First-principles data

[PET-MAD-S 1.6 (machine-learned potential)] InPt2SbSr (P21/m): formation energy = -0.87 eV/atom
[DFT-PBEsol] Fe2NpSi2 (I4/mmm), (100) face, 3.9-Å-thick slab: mean nearest-neighbour distance = 2.139 Å, slab thickness d between the centres of the outermost atoms = 3.059 Å, closest atom–atom distance = 2.045 Å
[PET-OMat-S (machine-learned potential)] Ba3Ca4PbTe8 (I4/mmm): formation energy = -1.48 eV/atom
[HISS] Co3W, (100) surface slab, ~8 Å slab cut parallel to {0001} of the hexagonal parent structure, with Cu occupying the outermost Co sites: electronic DOS in a window of about ±0.2 eV centered on the Fermi energy = 0.311 states/eV per atom
[r²SCAN+rVV10] Al4CrRu5 (P4/mmm), (110) face, 4.2-Å-thick slab (remark: doubtful): magnetization M = 0.43 μ_B/atom
[DFT-PBEsol] Al6CuPt3 (P3m1), neutral platinum self-interstitial (Pt_{i}), 40-atom supercell: electronic DOS in a window of about ±0.4 eV centered on the Fermi energy = 0.189 states/eV per atom
[r²SCAN+SOC] GeRu4SnZn2 (P4/mmm), neutral vacancy on the zinc sublattice (V_{Zn}) (14-fold site), 32-atom supercell: electronic DOS in a window of about ±0.4 eV centered on the Fermi energy = 0.968 states/eV per atom
[r²SCAN+D3(BJ)] BaSr3O8 (Immm): average volume per atom = 14.5 Å³/atom